DFT results

tetragonal La2Rh2Bi (P4/mbm), (100) surface plane, 3.8-Å-thick slab
functional: HLE17
theoretical energy band gap: 0.00 eV

rhombohedral Sc2Rh4ZnSn (R-3m), (10-10) surface plane, 3.8-Å-thick slab
functional: HSE06
work function Φ: 3.88 eV

tetragonal Mg7BiTe8 (P-4m2), pair in the far arrangement
functional: r2SCAN+D3(BJ)-ATM
theoretical max. energy gap near E_F: 1.322 eV
theoretical E_LUMO − E_HOMO: 0.000 eV

monoclinic Fr2Na3I5 (C2/m), (010) surface plane, 4.9-Å-thick slab
functional: PBEsol
⟨d_NN⟩: 3.201 angstrom
slab thickness d between the centres of the outermost atoms: 3.857 angstrom
shortest interatomic contact: 3.024 angstrom

orthorhombic YCoIr4 (Cmmm)
functional: MACE-MPA-0 (machine-learned potential)
Θ_D (elastic): 295.6 K

alpha-boron, substitutional Be impurity (6-fold site), doped with 2.08% beryllium
functional: HSE06
theoretical max. energy gap near E_F: 0.996 eV
theoretical E_LUMO − E_HOMO: 0.654 eV
net μ_spin per cell: 1 μ_B
maximum spin magnetic moment on a single atom: 0.309 μ_B
lab value: undoped B (phase not stated): band gap = 1.5 eV (approximate)

monoclinic PbSnS2 (P21/c), atomically thin sheet, thickness of 2 layers
functional: GW (G0W0@r2SCAN)
theoretical energy band gap: 2.01 eV
lab value: bulk PbSnS2 (Pnma): optical gap = 1.05 eV

Nb8As3P5 (Cmm2), neutral Nb vacancy (site 3 of 5), 32-atom cell, from the pure elements
functional: r2SCAN
formation energy E_f: 4.75 eV

rhombohedral Ag5Al3 (R3m), (11-20) surface plane, 7.3-Å-thick slab
functional: HSE06
remark: doubtful: it includes the strain energy of another functional's geometry
surface energy per unit area: 0.90 J m⁻²

triclinic Ta2W2S7Te (P1), neutral W vacancy defect (5-fold site), 24-atom supercell, referenced to the pure elements
functional: r2SCAN
remark: doubtful: it includes the strain energy of another functional's geometry
formation energy E_f: 3.44 eV

trigonal Nb2W2S7Te (P3m1), neutral S antisite on the W site (site 2 of 2), 36-atom supercell, referenced to the pure elements
functional: rVV10
remark: doubtful: the cells may differ in a second way, such as a distortion that only some of them made, so their differences needn't come from the stated change
formation energy E_f: 4.34 eV

orthorhombic TeS (P212121)
functional: HSE06+D3(BJ)
theoretical max. energy gap near E_F: 1.509 eV
theoretical E_LUMO − E_HOMO: 1.509 eV

cubic ruthenium(IV) oxide (Pa-3), Ca-on-Ru substitution, 1 out of 8
functional: PBEsol
DOS near E_F (about ±0.4 eV): 0.608 states/eV per atom

RhNi3Al4 (P4/mmm), (110) surface, 8.2 Å film
functional: PBEsol
work function Φ: 4.84 eV

ScZr3In3, (0001) slab, ca. 12 Å thick, in the ordered crystal's own setting, outermost In sites occupied by Ga
functional: PBEsol
DOS near E_F (about ±0.2 eV): 0.943 states/eV per atom

monoclinic NiPdTi2 (Pm)
functional: r2SCAN
remark: doubtful: it includes the strain energy of another functional's geometry
mixing energy relative to NiTi and PdTi in the P21/m structure: 58.33 meV atom⁻¹

ThCr2Si2-type BaRh2As2
functional: r2SCAN
DOS near E_F (about ±0.4 eV): 0.668 states/eV per atom

MgAgCuIn (F-43m)
functional: PET-OMat-S (machine-learned potential)
bulk modulus B: 76 GPa

Pt2Ga2Al (P-3m1)
functional: r2SCAN+SOC
DOS near E_F (about ±0.4 eV): 0.186 states/eV per atom

Zr2Ir6B (Fm-3m), (111) surface, 18.6 Å film
functional: PBEsol
DOS near E_F (about ±0.2 eV): 0.414 states/eV per atom

Y5Te, (110) film, about 13 Å thick, with Sc for the outermost Y
functional: vdW-DF-cx
DOS near E_F (about ±0.2 eV): 1.345 states/eV per atom

Co4Ni, (110) slab, ≈8-Å-thick layer, film plane {210} in the underlying cubic frame
functional: mBEEF
DOS near E_F (about ±0.2 eV): 0.743 states/eV per atom
spin polarization near the Fermi level: -64.52 %
maximum spin magnetic moment on a single atom: 2.077 μ_B

rhombohedral YZrP2 (R-3m), (11-20) surface plane, 13.3-Å-thick slab
functional: PBEsol
work function Φ: 3.70 eV

tetragonal La2AsSe (P4/mmm), neutral La vacancy defect (next to 2 As and 4 Se), 32-atom supercell, referenced to the pure elements
functional: LDA
remark: doubtful: it includes the strain energy of another functional's geometry
formation energy E_f: 3.46 eV